DFT results

At the MACE-MPA-0 (machine-learned potential) level, BaCaZr2O6 (Imm2) shows a volume of 14.5 A^3/atom.
According to DFT (LDA), a substitutional Sn impurity at the Ge site in ordered Si0.5Ge0.5 (Iba2) (1 in 16) has a N(E) within ~0.4 eV of E_F of 0.168 states/eV per atom.